With r²SCAN, we obtain for an O atom (bonded to 1 In and 2 Ga; to 1 In, 2 Ga and 1 Zn without the defect; 2.72 Å from the defect) at an O vacancy holding one H (charge -1; as H on metal; the missing O was bonded to 1 In, 1 Ga and 1 Zn; nearest metals Zn at 2.0 Å, In at 2.1 Å, Ga at 2.2 Å, Ga at 2.6 Å and Ga at 2.9 Å) in amorphous InGaZnO4 (remark: not checked against measurements; a learned potential made the glass; it may ionize in a larger cell; metals trap two of the electrons, and in HSE06 such forms are almost never as stable as charge +1; without the cell's charged background, about 0.2 eV higher per unit of positive charge; with the core hole its sign may differ) an initial-state chemical shift of the O 1s binding energy from its mean in the defect-free film of 0.14 eV and an O 1s binding energy shift in the initial-state approximation, relative to the same atom without the defect of 0.00 eV.